Calculated properties

DFT-HSE06 run on sodium indium fluoride Na5InF8 (C2/m) finished: average Na-site bond length (6 nearest neighbors) = 2.489 Å
DFT-HSE06 run on sodium gold chloride Na5AuCl4 (C2/m) finished: average Na-site bond length (6 nearest neighbors) = 2.873 Å